Crystal & Space group & System & Functional & Result & experimental value \\
\hline
Sr2Ag9Zn8 & R-3m & - & r2SCAN & magnetic moment 0.0 Bohr magnetons per atom & - \\
O3-NaVO$_{2}$ & - & - & r2SCAN+rVV10 & formation energy per atom -2.4 eV atom⁻¹ & - \\
GdAuBi & F$\bar{4}$3m & - & r2SCAN & formation energy per atom -0.7 eV atom⁻¹ & - \\
SrAl2ThO6 & I4/mmm & ion: H, by: interstitial & the learned potential PET-MAD (on structures that it relaxed and DFT didn't) & H interstitial migration barrier (MLIP) 0.35 eV; energy barrier for interstitial hydrogen migration in three dimensions from a machine-learned interatomic potential 0.58 eV & - \\
NaAu$_{3}$Se$_{2}$ & P$\bar{3}$m1 & - & r2SCAN & D$_{calc}$ 7.96 g/cc; energy above the convex hull of competing phases 82 meV atom⁻¹; cohesive energy E$_{c}$ 3.06 eV atom⁻¹ & - \\
Na$_{4}$SiSe$_{4}$ & P$\bar{4}$2$_{1}$c & - & r2SCAN+rVV10 & calculated band gap 2.6 eV & - \\
LiMn$_{5}$Sn$_{2}$ & P4/mmm & - & r2SCAN & D$_{calc}$ 6.36 g/cc; energy above the convex hull of competing phases 22 meV atom⁻¹; cohesive energy E$_{c}$ 3.13 eV atom⁻¹; density of states at the Fermi level 0.50 per eV per atom & - \\
CrB-type YCo & - & - & PBE & largest site-resolved magnetic moment 0.79 μ_B; magnetization 0.00 T; Fermi-level spin polarization magnitude 0.0 %; energetic preference for ferromagnetism over the lowest-lying alternative ordering -14 meV per magnetic atom & YCo (amorphous): saturation moment per atom 0.3 μB (film, 4.2 K) \\
LaGeO2N & C2/c & no spin & PBE & cell volume per atom 15 Å3/atom & - \\
K2Sr2W3O12 & C222 & - & r2SCAN & D$_{calc}$ 4.45 g/cc; energy above the convex hull of competing phases 82 meV atom⁻¹; cohesive energy E$_{c}$ 5.95 eV atom⁻¹ & - \\
RbPdF3 & R-3m & - & HSE06 & largest site-resolved magnetic moment 1.50 μ_B; magnetization 0.26 T & - \\
iron(II) phosphite & C2/m & - & r2SCAN+U & D$_{calc}$ 3.23 g/cc; energy above the convex hull of competing phases 13 meV atom⁻¹ & - \\
Tl4SiS4 & P-421c & - & PBE & cell volume per atom 31 Å3/atom & - \\
MnO & P42/mnm & - & r2SCAN+U & calculated lowest direct bandgap 1.16 eV & - \\
potassium perchlorate & I4$_{1}$/amd & - & PBE & formation energy per atom -0.6 eV atom⁻¹ & KClO4 (Pnma): formation enthalpy -432.75 kJ/mol (298 K) \\
K2SrP6 & P6/mmm & - & LAK & D$_{calc}$ 2.25 g/cc; energy above the convex hull of competing phases 15 meV atom⁻¹ & - \\
YMnAsN & Pmmn & - & r2SCAN & largest site-resolved magnetic moment 3.72 μ_B; magnetization 0.00 T; Fermi-level spin polarization magnitude 0.0 %; energetic preference for ferromagnetism over the lowest-lying alternative ordering -199 meV per magnetic atom & - \\
Rh$_{4}$PbBiSb$_{2}$ & Pm & - & r2SCAN & magnetic moment 0.0 Bohr magnetons per atom & - \\
LiFeAlSi & F$\bar{4}$3m & - & r2SCAN & D$_{calc}$ 4.10 g/cc; energy above the convex hull of competing phases 146 meV atom⁻¹; cohesive energy E$_{c}$ 3.76 eV atom⁻¹; density of states at the Fermi level 0.57 per eV per atom & - \\
K$_{2}$HgS$_{2}$ & Pbcm & - & r2SCAN+rVV10 & cell volume per atom 30 Å3/atom & - \\
Fe2VO5 & Cc & - & r2SCAN+U & largest site-resolved magnetic moment 3.91 μ_B; magnetization 0.00 T; energetic preference for ferromagnetism over the lowest-lying alternative ordering -120 meV per magnetic atom & - \\
Na2FePtO4(OH) & C2/m & - & r2SCAN+U & cell volume per atom 11 Å3/atom & - \\
rubidium carbonate & Cmcm & - & r2SCAN & calculated lowest direct bandgap 2.94 eV & - \\
PbBeO$_{2}$ & Pca2$_{1}$ & - & r2SCAN+rVV10 & shear modulus G 22.8 GPa; Young's modulus 59.2 GPa & - \\